Simulation summary

monoclinic ordered W0.25Mo0.75 (space group Cm); r2SCAN meta-GGA; ΔHf: 0.00 eV per atom
monoclinic F8 Rh1 Zn2 (space group C2/m); r2SCAN meta-GGA; mean net atomic charge of Zn from Bader analysis: 1.56 e; mean net atomic charge of Rh from Bader analysis: 2.04 e; mean net atomic charge of F from Bader analysis: -0.64 e
Au2InSn (space group Pmmn); r2SCAN meta-GGA (remark: metallic, and in good metals electrons carry most of the heat); Pugh ratio (K/G): 3.80; vl: 3.20 km/s; shear-wave speed cs: 1.41 km/s; mean sound speed: 1.59 km/s; Debye temperature (ΘD): 168 K; κph,min: 0.42 W/m·K
orthorhombic Ba2 P3 Pd3 (space group Immm); r2SCAN meta-GGA; average imaginary part of the interband relative permittivity (800–2500 nm): 17
tetragonal Pt2 Sc1 Sr1 Ti1 (space group I-4m2); r2SCAN meta-GGA; mean net atomic charge of Sr from Bader analysis: 1.36 e; mean net atomic charge of Sc from Bader analysis: 1.52 e; mean net atomic charge of Ti from Bader analysis: 1.31 e; mean net atomic charge of Pt from Bader analysis: -2.09 e
monoclinic Ag1 Cl6 K1 Tl1 (space group C2); r2SCAN+rVV10; shortest Ag–Cl bond length: 2.46 angstrom; shortest Tl–Cl bond length: 2.50 angstrom; shortest K–Cl bond length: 3.08 angstrom
monoclinic C2H7N4O5PZn (space group P2_1/c); r2SCAN+rVV10; in-plane me*: 5.0 m_e; electron effective mass for density of states calculations: 8.2 m_e; NC (300 K): 5.8e+20 cm^-3; splitting between the lowest and second-lowest conduction bands: 0.00 eV; mh*: 33 m_e; effective mass of holes within the layers: 26 m_e
hexagonal Ag1 As2 Zr6 (space group P-62m); r2SCAN meta-GGA; electronic density of states at the Fermi level N(EF): 0.73 per eV per atom